Calculated properties

crystal & space group & theory & heat of formation [eV/atom] & observed \\
\hline
CoPt$_{2}$IrTe$_{6}$ & R3m & DFT-PBEsol & -0.3 & - \\
Ba$_{2}$V$_{3}$MoAs$_{4}$ & P4/nmm & DFT (r2SCAN) & -0.8 & - \\
WIr$_{12}$In$_{3}$B$_{2}$ & P$\bar{4}$m2 & DFT (r2SCAN) & -0.2 & - \\
Tb$_{2}$MgS$_{4}$ & Cmc2$_{1}$ & DFT (r2SCAN) & -2.2 & - \\
MnFe$_{3}$B$_{2}$ & Pmmn & DFT (r2SCAN) & -0.3 & - \\
Ni$_{4}$Pt$_{3}$ & R3 & DFT (r2SCAN) & -0.1 & - \\
Fe$_{5}$B$_{12}$N$_{12}$Se$_{2}$S$_{3}$ & P1 & DFT (r2SCAN) & -1.1 & - \\
antifluorite Be$_{2}$Si & - & r²SCAN+rVV10 & 0.2 & - \\
CoF$_{3}$ & I4/mcm & r²SCAN+U & -2.1 & CoF3 (R-3c): formation enthalpy -2.05 eV/atom (298 K) \\
PdIn$_{2}$SiSe$_{6}$ & P3$_{1}$ & DFT (r2SCAN) & -0.5 & - \\
LiCuMnSe$_{2}$ & P3m1 & DFT (r2SCAN) & -0.8 & - \\
MnAlF$_{7}$ & C222$_{1}$ & r²SCAN+U & -3.0 & - \\
CrF$_{3}$ & R$\bar{3}$c & PBE0 & -3.1 & formation enthalpy -3.0031 eV/atom (hexagonal, 298 K) \\
TiVS2 & P63/mmc & DFT (r2SCAN) & -1.4 & - \\
MoMn & Fd-3m & DFT (r2SCAN) & 0.1 & - \\
Sr8ON4 & F-43m & r²SCAN+rVV10 & -1.0 & - \\
Fe$_{8}$O$_{9}$(OH)$_{6}$ & C2 & r²SCAN+U+rVV10 & -1.5 & - \\
Sn$_{2}$SbO$_{6}$ & P2$_{1}$/c & r²SCAN+rVV10 & -1.8 & - \\
TiO(CO$_{3}$) & P$\bar{1}$ & r²SCAN+rVV10 & -2.3 & - \\
La$_{3}$Y$_{2}$Si$_{5}$ & Cmcm & DFT (r2SCAN) & -0.8 & - \\
LaMgTiN$_{3}$ & Cmcm & DFT (r2SCAN) & -1.4 & - \\
Nb$_{5}$N$_{4}$ & I4/m & DFT (r2SCAN) & -1.1 & - \\
GaCrO$_{3}$ & C2/m & r²SCAN+U & -2.3 & - \\
Hf$_{2}$NbFe & Cmcm & DFT (r2SCAN) & 0.1 & - \\